[r2SCAN+rVV10] anatase TiO₂ with 2 Ti replaced by Si in a supercell of 8 formula units, one special quasirandom structure, stress-free, space group C2/m (remark: not checked against measurements): O character of the VBM = 0.97, Ti-projected weight of the conduction band edge = 0.98
[rev-vdW-DF2] bare monoclinic WO3(001), ordered monolayer of the amine C12H27N (R-NH2 → RNH2*, R = dodecyl), 1.84 molecules per nm², 1 per cell (remark: not checked against measurements): SAM formation energy per molecule vs the unfunctionalized surface and gas-phase precursor (negative if exothermic) = -2.37 eV, reaction energy per unit area relative to the uncoated surface and gas-phase molecules (negative = favorable) = -4.4 eV/nm²
[DFT (PBEsol)] CsCl-type RuAl Σ75 (3 -4 0)/(2 -11 10) asymmetric grain boundary (52.2°) decorated with O interstitials, site at rank 1 of 127 in descending stability according to a machine-learned interatomic potential, solute atoms per area 0.75 nm⁻² (remark: not checked against measurements): E(segregated) − E(most stable site in bulk RuAl) = -1.89 eV
[r2SCAN on PBEsol geometries] cubic Mo (No. 229), N in an interstitial site at the mixed dislocation with b = (1/2)⟨111⟩ and a 71° angle between line and Burgers vector, 1/2⟨111⟩(110) slip system, dislocation line along ⟨111⟩, one defect every 8.1 Å along the dislocation (remark: this method missed its lab check in other metals): defect–dislocation binding energy, positive for attraction = 1.55 eV
[HSE06 on r2SCAN geometries] InGaZnO₄ (amorphous, quench rate = 270 K/ps), Zn atom (neighbours O at 1.92, 1.96 and 1.97 Å; H at 1.78 Å; nearest metal Ga at 2.97 Å; 1.78 Å from the defect) at an O vacancy holding one H (charge +1; as H on metal; the missing O was bonded to 2 In and 2 Zn; nearest metals Zn at 2.0 Å, Zn at 2.0 Å, In at 2.1 Å, Zn at 3.2 Å and Ga at 3.3 Å) (remark: such values missed their lab check; a learned potential made the glass; includes a lasting rearrangement of the glass): ⁶⁷Zn quadrupole coupling constant (C_Q) = -14.0 MHz, asymmetry η_Q of the quadrupole coupling tensor = 0.57
[a collision-limit estimate on ωB97M-V//PBE0-D3(BJ)] gas-phase reaction [GaMe2F]2 → 2 GaMe2F (remark: not checked against measurements): upper limit of log10 k∞ (k∞ in s⁻¹) at 200 °C = 1.8, upper limit of log10 k∞ (k∞ in s⁻¹) at 300 °C = 4.9, upper limit of log10 k∞ (k∞ in s⁻¹) at 400 °C = 7.1
[HSE06 + transition-state theory with r2SCAN prefactors] oxygen vacancy in amorphous Ga–Zn–O (Ga:Zn = 1:2), averaged across samples (remark: a learned potential made the glass; not checked against measurements): log10(D [cm²/s]) (q = +2, T = 100 °C) = -21.5, log10(D [cm²/s]) (q = +2, T = 200 °C) = -17.1, log10(D [cm²/s]) (q = +2, T = 300 °C) = -14.3, log10(D [cm²/s]) (q = +2, T = 400 °C) = -12.3
[PBE0-D3(BJ)] gas-phase reaction Fe(iPr-fmd)3 → Fe(iPr-fmd)2 + iPr-fmd, iPr-fmd: N,N'-diisopropylformamidinato (remark: not checked against measurements; a ground state's spin is unsure): BDE at 298 K = 178.5 kJ mol⁻¹, molar reaction entropy Δ_rS_m at 298 K and 1 bar = 246 J/(mol K)
[HSE06-D3(BJ)//r2SCAN+rVV10 with a CCSD(T) cluster correction] Si(111), with one H on each top Si atom, etch step (*Si)3Si• + Br2(g) → (*Si)3SiBr + Br(g) (the dangling bond taking Br from Br2), 1.15 nm² cell (remark: not checked against measurements; its electronic state is in doubt; without the halogen atom's spin-orbit coupling): energy of reaction from infinitely separated reactants to surface-bound products prior to desorption = -1.94 eV
[optB88-vdW//rev-vdW-DF2] N₂* on Ir(211) (remark: the same calculation in rev-vdW-DF2 missed its lab check on binding energies): ΔG_ads (harmonic approximation, 200 °C, 10 Pa) = 0.14 eV, ΔG_ads (harmonic approximation, 300 °C, 10 Pa) = 0.36 eV, ΔG_ads (harmonic approximation, 400 °C, 10 Pa) = 0.58 eV
[r2SCAN-D4//ωB97X-D3(BJ)] gas-phase ion-pair formation e⁻ + tBuCOOH → (CH3)3CCO2⁺ (as loosely held pieces) + H⁻ + e⁻, parent molecule: pivalic acid (remark: not checked against measurements): 0 K thermochemical limit for the reaction = 9.36 eV
[scalar-relativistic r2SCAN] an isolated pair of neutral N and Tl atoms, lowest electronic state found, head-on collision, by centre-of-mass energy (remark: not checked against measurements): r_min at 300 eV = 0.693 angstrom, r_min at 1000 eV = 0.4831 angstrom, r_min at 3000 eV = 0.3228 angstrom